DFT results

monoclinic HfO2 (space group P21/c), Al on Hf's site next to Si on Hf's site, charge 0, spin 1/2, about C1 symmetry, nucleus: Hf with 7 O at 2.02 to 2.29 Å, 2.15 Å from the atom with the most spin; DD-PBE0 on HSE06 geometries (remark: a lower, rearranged state exists; the isotropic part lacks core polarization); ¹⁷⁷Hf Fermi contact hyperfine interaction -10.8 MHz; axial part (A∥ − A_iso)/2 of the ¹⁷⁷Hf hyperfine tensor 1.28 MHz